Computed values

compound  symmetry  case  method  remark  computed band gap [eV]  measured
Rb$_{4}$WS$_{4}$  P-43m, No. 215  -  optB88-vdW  -  0.00  -
CoAl$_{2}$B$_{6}$  R-3m, No. 166  -  LDA  not the ground state  0.00  -
YSc$_{2}$InN$_{4}$  I4/mmm, No. 139  -  HSE03  -  1.39  -
Ru11Ir  Pmm2  -  r2SCAN  -  0.00  -
HfTiO4  C2/m  -  PBE0  -  5.59  HfTiO4 (orthorhombic, Pbcn): optical gap = 3.42 eV (film, annealed, indirect allowed transition, XPS Hf:Ti 0.38:0.62, optical absorption)
MnSeO4  Cmcm  no spin  r2SCAN  -  0.00  -
PtAu  P-6m2  +2.25% biaxial strain in the (0001) plane, other dimensions held  PBE  -  0.00  unstrained Au0.5Pt0.5 (alloy): band gap = 0 eV (metallic, no gap)
SnGeS$_{2}$  Pm, No. 6  -  LDA  -  0.33  -
trigonal VReS4  P-3m1  biaxial ε_∥ = +1.5%, (0001) plane  PBE  -  0.00  -
Sb8Te9  R-3m  -2% uniaxial strain along [11-20]  revPBE+D3(BJ)  -  0.00  -
CdZnTe$_{2}$  R3m, No. 160  sheared by +3.6% between the [1-100] and [0001] axes  HSE06@PBE  -  1.50  -
hafnium zirconate  P-4m2, No. 115  -  GW (G0W0@PBE)  -  5.92  -